Calculated properties

BaNCSCl (space group P2₁/m) | DFT (PBEsol) | formation enthalpy: -1.13 eV/atom
Na₂Mg₂SbAs (space group Pmma) | DFT (PBEsol) | formation enthalpy: -0.56 eV/atom
Sr₂CaMgF₈ (space group I4/mmm) | r2SCAN meta-GGA | formation enthalpy: -4.03 eV/atom
InAl₂N₂As (space group P3m1) | r2SCAN+D3(BJ) | formation enthalpy: -0.48 eV/atom
LuYNi2In (space group Amm2) | DFT (PBE) (remark: doubtful: it includes the strain energy of another functional's geometry) | formation enthalpy: -0.50 eV/atom
AgIn (space group C2/m) | vdW-DF-C09 | formation enthalpy: 0.03 eV/atom
Ca₂PtZn (space group Amm2) | DFT (PBE) | formation enthalpy: -0.65 eV/atom
K₅Cl₃Br₂ (space group Immm) | DFT (PBE) (remark: doubtful: it includes the strain energy of another functional's geometry) | formation enthalpy: -2.05 eV/atom
Ti₃HfCN₃ (space group R3m) | DFT (PBE) | formation enthalpy: -1.50 eV/atom
Ta₂O₅ (space group Cm) | DFT (PBEsol) | formation enthalpy: -2.85 eV/atom; vs experiment: Ta2O5 (β): formation enthalpy = -489 kcal/mol (powder, 298.15 K, combustion bomb calorimetry)
rhombohedral Sb₂Se₃, sheet, 1-layer | r2SCAN+rVV10 (remark: doubtful: it includes the strain energy of another functional's geometry) | formation enthalpy: -0.22 eV/atom
Hg2ZnTeS2 (space group Imm2) | PET-MAD-S 1.6 (machine-learned potential) | formation enthalpy: -0.41 eV/atom